wurtzite AlN (P63mc), Li on Al's site, charge -1, spin 1/2, about C3v symmetry, nucleus: N with 3 Al at 1.82 to 1.85 Å and 1 Li at 1.95 Å, 3.34 Å from the atom with the most spin, mean of 3 alike | DD-PBE0 on HSE06 geometries (remark: the sign means little, as η is near 1) | ¹⁴N quadrupole coupling constant e²qQ/h -0.59 MHz
wurtzite GaN (P63mc), Ge on Ga's site next to Li on Ga's site, charge +1, spin 1, about C1 symmetry, nucleus: N with 3 Ga at 1.94 to 1.95 Å and 1 Li at 2.33 Å, with the most spin | r²SCAN on HSE06 geometries | ¹⁴N quadrupole coupling constant e²qQ/h 3.35 MHz | Voronoi spin population of the atom 0.670 electrons